At the vdW-DF3-opt2 level, rhombohedral Ac2PbI2 (R-3m) shows a calculated density of 6.98 g cm⁻³.